First-principles data

Compound & Space group & Functional & Remark & Enthalpy of formation [eV/atom] \\
\hline
Pb$_{6}$C$_{4}$SnGe & C2 & DFT-r2SCAN & doubtful: it includes the strain energy of another functional's geometry & 1.12 \\
NbWSe$_{2}$Te$_{2}$ & P-6m2 & rev-vdW-DF2 & - & -0.47 \\
Mg5S4Te & R-3m & DFT-PBEsol & - & -1.31 \\
ScYN2 & P4/mmm & DFT-PBE & doubtful: it includes the strain energy of another functional's geometry & -1.73 \\
Ga$_{2}$TeS & P-6m2 & PBE+D3(BJ) & - & -0.46 \\
nordenskiöldine (CaB$_{2}$SnO$_{6}$) & - & DFT-PBEsol & - & -2.51 \\
In$_{3}$GaTe$_{4}$ & I-42m & DFT-PBE & - & -0.32 \\
Bi2Sb6SeSTe10 & Pm & PBE+D3 & doubtful: it includes the strain energy of another functional's geometry & -0.18 \\